First-principles data

Formula & Case & Method & Remark & Result \\
\hline
substrate-free ZrO$_2$ film 4 cation layers thick, cut parallel to the (001) plane of the tetragonal P42/nmc crystal & orientation given for a 3.6 × 3.6 × 5.2 Å bulk cell, top and bottom each with 2 × (O exchanged for 2 F) per 26 Å² & one-shot HSE06 on r2SCAN+rVV10 orbitals and geometries & not checked against measurements; the film left that phase as it relaxed, and what it became depends on the search; the k-mesh can miss a band edge & two-surface average ionization energy (IE) 8.79 eV; electron affinity averaged over both surfaces 3.16 eV; theoretical bandgap (counting any surface states) 5.6 eV \\
a free-standing (010) film of 6 cation layers cut from polar orthorhombic (Pca21) HfO2 & polar axis c, with 2 × (O added as a peroxide) on each face per 26 Å² cell & one-shot HSE06 on r2SCAN+rVV10 orbitals and geometries & not checked against measurements; the k-mesh can miss a band edge & surface ionization potential on the side where the vacuum level lies higher 8.81 eV; ionization energy of the surface with the lower vacuum level 7.52 eV; electron affinity referenced to the higher of the slab's two vacuum levels 4.39 eV; electron affinity (EA) on the lower-vacuum-level side 3.09 eV; theoretical bandgap (counting any surface states) 4.4 eV \\
free-standing (100) slab of antipolar orthorhombic (Pbca) Hf$_{0.5}$Zr$_{0.5}$O$_2$ with 6 cation layers & Miller indices referred to a 10.0 × 5.2 × 5.1 Å cell, alternating Hf and Zr planes, 2 H$_2$O adsorbed per 27 Å² cell on each surface & one-shot HSE06 on r2SCAN+rVV10 orbitals and geometries & this method missed its lab check; sensitive to the arrangement of H; the k-mesh can miss a band edge & IP (bulk VBM, average of both sides) 8.10 eV \\